rhombohedral GeSe [R3m] / DFT (LDA) / energy of formation: -0.25 eV/atom; vs lab value: GeSe (Pnma): formation enthalpy -50.3 kJ/mol, or -0.261 eV/atom (298.15 K, fluorine combustion calorimetry)
TaS$_2$ [No. 166], nanosheet, 1 ML / PET-MAD-S 1.6 (machine-learned potential) (remark: doubtful: it includes the strain energy of another functional's geometry) / energy of formation: -1.18 eV/atom
Cs$_2$AgAuO$_2$ [No. 69] / DFT-PBE (remark: doubtful: it includes the strain energy of another functional's geometry) / energy of formation: -0.83 eV/atom
Ti$_2$CuAl [No. 123] / DFT-PBEsol / energy of formation: -0.24 eV/atom